Computed values

amorphous SiO2 with 4.1 F per nm², etch step (*O)SiF3 + CH3F(g) → *OCH3 + SiF4(g) (CH3F breaking the last Si-O back bond; once the site has reacted with 1 HF), at the Si that starts bonded to F at 1.56, F at 1.57, F at 1.57 and O at 1.61 Å, whose 1.61 Å bond breaks, 1.45 nm² cell | HSE06-D3(BJ)//r2SCAN+rVV10 with a CCSD(T) cluster correction (remark: r2SCAN+rVV10 missed its lab check on barriers; one patch of a glass that a learned potential made; one site of one small amorphous model; the surface is metastable, as it has a lower form) | activation energy from the adsorbed state 2.54 eV | barrier height relative to the separated reactants 2.39 eV | reverse barrier height measured from the adsorbed product state 2.83 eV | overall E$_a$ (max. rise from any state to a later one, incl. desorption) 2.54 eV
otherwise H-covered Si(110), reaction H2O(g) → OH* + H* (dissociative adsorption) at two bonded surface atoms (bare Si and bare Si), 1.25 nm² cell | HSE06-D3(BJ)//r2SCAN+rVV10 with a CCSD(T) cluster correction (remark: r2SCAN+rVV10 missed its lab check on barriers) | activation energy from the adsorbed state 0.69 eV | transition state energy with respect to the isolated reactants -0.16 eV | energy barrier of the reverse step 2.66 eV